[r²SCAN] low-density amorphous InGaZnO4 (4.75 g/cm³), O atom (bonded to 1 In, 1 Ga and 1 Zn; to 3 In and 1 Zn without the defect; 3.37 Å from the defect) at interstitial H (charge -1; as a hydroxyl; nearest metals Zn at 2.3 Å, In at 2.6 Å, In at 2.7 Å, In at 2.8 Å and Ga at 2.9 Å) (remark: not checked against measurements; a learned potential made the glass; metals trap two of the electrons, and in HSE06 such forms are almost never as stable as charge +1; includes a lasting rearrangement of the glass; without the cell's charged background, about 0.2 eV higher per unit of positive charge; with the core hole its sign may differ): O 1s BE shift (initial state only) vs. mean O BE of the defect-free film = -0.11 eV, defect-induced initial-state shift in the O 1s binding energy of the same atom = -0.75 eV